Calculated properties

Crystal, Space group, System, Functional, Remark, Result
GeBiSbSe4, "R3m, No. 160", -, rev-vdW-DF2, -, hole effective mass (harmonic mean over directions) 0.289 m0
CdMnSeTe, R3m, -, DFT-PBEsol, not the ground state; doubtful: the gap is so narrow that the bands may be inverted, hole effective mass (harmonic mean over directions) 0.119 m0
InGa2AlSb2As2, "Cm, No. 8", -, DFT-r2SCAN, -, hole effective mass (harmonic mean over directions) 0.093 m0; mixing energy relative to InGa2AlSb4 and InGa2AlAs4 in the Cm structure 14.64 meV per atom
ScGe2SbSe5, "P3m1, No. 156", -, DFT (LDA), -, hole effective mass (harmonic mean over directions) 1.116 m0
Na5Li3HfO6, R3, -, DFT-PBE, doubtful, hole effective mass (harmonic mean over directions) 5.581 m0
In5Al2GaTe8 (indium aluminum gallium telluride), "C2, No. 5", -, DFT-PBEsol, doubtful: the gap is so narrow that the bands may be inverted, hole effective mass (harmonic mean over directions) 0.206 m0
Al4Ga2PAs2Sb3, "Pm, No. 6", -, DFT-PBE, -, hole effective mass (harmonic mean over directions) 0.271 m0; mixing energy relative to Ga6PAs2Sb3 and Al6PAs2Sb3 in the Pm structure 7.700 meV per atom
Ti2GeO6, "C2, No. 5", -, DFT-r2SCAN, doubtful, hole effective mass (harmonic mean over directions) 3.900 m0
Sc2AlGaO6 (scandium aluminum gallium oxide), "R3, No. 146", -, rSCAN, doubtful, hole effective mass (harmonic mean over directions) 1.099 m0
LaYSc2O6 (lanthanum yttrium scandium oxide), "R3, No. 146", -, DFT-PBEsol, doubtful, hole effective mass (harmonic mean over directions) 2.268 m0
hexagonal MoTe2, -, "isolated sheet, 2-layer slab", rVV10, doubtful, hole effective mass (harmonic mean over directions) 3.309 m0
Sn7ZnO8 (tin zinc oxide), "Cm, No. 8", "isolated sheet, 2-layer slab", PBE+D3(BJ), -, hole effective mass (harmonic mean over directions) 1.860 m0